| compound | symmetry | case | method | remark | result |
|---|---|---|---|---|---|
| bare Ru(0001) substrate | - | ordered monolayer of the sulfonic acid C4H10O3S (R-SO3H → RSO3* + ½ H2, R = butyl), 3.97 × 10¹⁴ molecules/cm², 1 per cell | r2SCAN+rVV10 on rev-vdW-DF2 geometries | this kind of calculation missed its lab check; such changes were mostly too negative | work function change upon coating -2.93 eV |
| solid Zr(C6H10NO)2(NEt2)2 (C6H10NO has SMILES CN=C(C)C=C(C)[O-]) | - | molecular solid, C2/c, 2 f.u. per primitive cell | rev-vdW-DF2 | - | mean distance between bonded zirconium and oxygen atoms 2.086 Å; mean distance between bonded zirconium and nitrogen atoms 2.238 Å; min. intermol. C-H dist. 2.77 Å; closest approach of hydrogen atoms in different molecules 2.23 Å; closest approach of carbon atoms in different molecules 3.41 Å |
| substitutional O on the Si site 3.1 Å below the Ni-terminated δ-Ni2Si(100) surface | - | axis convention b < a < c, O relaxes away from the substitutional site | BEEF-vdW on rescaled rev-vdW-DF2 geometries | the same calculation in rev-vdW-DF2 missed its lab check on pure metals; the clean slab may be magnetic | energy to replace one silicon atom with oxygen, using gaseous H2O minus H2 as the source and solid silicon as the sink 3.84 eV |
| the reaction SiF2N(CH3)2* → SiFN(CH3)2* + F* on Si-terminated NiSi2(111) | - | - | rev-vdW-DF2 | this method missed its lab check | forward barrier Ea,fwd, referenced to the adsorbed reactant 0.73 eV |
| amorphous InGaZnO4 with a low mass density of 5.53 g cm⁻³ | - | O atom (neighbours Ga at 1.83 Å (which has 4 O), Zn at 1.96 Å (4 O), In at 2.06 Å (5 O)), defect-free, melt-quenched sample 4, broadened by 1 eV, energy scale aligned to the experimental peak of ZnO | r2SCAN with a full core hole | such values missed their lab check; a learned potential made the glass | O K-edge absorption onset at a cross section of 0.25 Mb 531.41 eV; O K-edge XAS intensity-weighted average energy (IWAE, 528–548 eV) 538.53 eV; O K-edge XAS peak position (1st of 2 peaks) 534.5 eV; photon energy of O K-edge absorption peak 2 of 2 540.6 eV |
| the gas-phase dissociative electron attachment e⁻ + ZnF(NH2) → ZnF + NH2⁻ | - | - | PBE0-D3(BJ)//ωB97X-D3(BJ) | not checked against measurements | reaction threshold energy from thermochemistry at 0 K 2.85 eV |
| gas-phase reaction Si(SH)4 → Si(SH)3 + SH | - | - | PBE0-D3(BJ) | not checked against measurements | ΔH_diss(298 K) of the bond 353.0 kJ/mol; ΔS of reaction at T = 298 K and p = 1 bar 164 J/(mol K) |
| non-crystalline In–Ga–Zn oxide with [In]:[Ga]:[Zn] = 5:1:3 | - | O atom (bonded to 3 In and 1 Zn at 1.93 to 2.22 Å), pristine structure from quench run 2 | LAK on r2SCAN geometries | such values missed their lab check; a learned potential made the glass | ¹⁷O quadrupolar coupling constant C_Q 1.16 MHz |
| rutile-structured TiO2 with V-for-Ti and N-for-O substitutions (2 and 2, respectively, per 8-f.u. supercell) | - | lowest-energy arrangement identified, zero stress, space group P1, ideal rutile cell setting with a ≤ b | r2SCAN+rVV10 | this method missed its lab check; the cell is polar, so this may be a frozen ferroelectric's response; undoped rutile TiO2 comes out much too soft | wavenumber of the soft transverse optical phonon polarised along a 90 1/cm; polar soft-mode frequency ωSM along b 80 1/cm; c-axis soft-mode frequency 80 1/cm; fractional soft-mode contribution to ε_ion along a 0.12; ratio of the soft-mode dielectric strength to the ionic permittivity along b 0.15; proportion of the ionic dielectric response along c arising from the soft phonon 0.12 |
| reaction Se(NH2)(g) + e⁻ → Se⁻(g) + NH2(g) | - | - | CCSD(T)//ωB97X-D3(BJ) | not checked against measurements | reaction threshold energy from thermochemistry at 0 K 0.70 eV |
| Ge–O bond breaking by H2SO4(aq) in the oxide of SiGe modeled as a Ge(OH)3-OSiH3 cluster | - | with 3 extra water molecules treated explicitly, 1 mol L⁻¹ preassembled etchant, via an associative pathway | r2SCAN-D4/SMD//B3LYP-D4 | this method missed its lab check | relative free energy ΔG of the adduct INT3 at 25 °C with the separated reactants as reference 25.9 kJ/mol; TS4 Gibbs energy ΔG referenced to the separate reactants at 25 °C (Ge–O bond rupture) 38.5 kJ/mol; free energy of the product complex with respect to the isolated reactants at 25 °C 32.9 kJ/mol |
| unsupported 5-cation-layer (111) slab cleaved from ferroelectric o-Hf0.5Zr0.5O2 (Pca21) | - | polar c axis, layer-by-layer Hf/Zr ordering, OH⁻ and H⁺ adsorbed on the positive and negative faces respectively, each at 1 per 45 Å² | r2SCAN+rVV10 | not checked against measurements | average M–O_2c bond length on the negative polar face 2.00 Å; mean Bader charge on O atoms coordinated to 2 cations on the negatively poled surface -1.27 e; average M–O_3c bond length on the negative polar face 2.15 Å; mean Bader charge on O atoms coordinated to 3 cations on the negatively poled surface -1.34 e; average M–O_4c bond length on the negative polar face 2.18 Å; mean Bader charge on O atoms coordinated to 4 cations on the negatively poled surface -1.33 e |
| Ta((CH3)3CN)(N(CH3)2) adsorbed on Al-terminated Al3Ta(110) | - | - | r2SCAN+rVV10//rev-vdW-DF2 | the same calculation in rev-vdW-DF2 missed its lab check | ΔEf [Ta(s), CH4(g), NH3(g), H2(g) reference] 3.50 eV |
| gas-phase reaction MoF6 + SiH4 → MoHF5 + SiH3F | - | - | r2SCAN-D4//PBE0-D3(BJ) | not checked against measurements | ΔH(298 K) of reaction 20.9 kJ/mol |
| cubic CoSi2 | #225 | point defect Ti_Si | DFT (PBEsol) | not checked against measurements | formation energy above that of the most favorable Ti site, at the Co-rich extreme where the formation energy of a native defect falls to zero 0.81 eV; formation energy above that of the most favorable Ti site, at the Si-rich extreme where the formation energy of a native defect falls to zero 1.24 eV; ΔEf relative to the most stable Ti site (midpoint chemical potentials) 1.02 eV |
| GaAs | - | V_Ga-B_Ga associate, defect charge -3, Cs point symmetry | PBEsol at r2SCAN's lattice | - | mean bond length d_B–As from the defect B to its 4 nearest As atoms (64-atom host supercell, 1×1×1 k-mesh) 2.165 Å |